Calculated properties

tetragonal SrAl4Sb2O12 (I4/m) / r2SCAN meta-GGA (remark: without LO-TO splitting) / highest Γ-point phonon frequency: 846 cm-1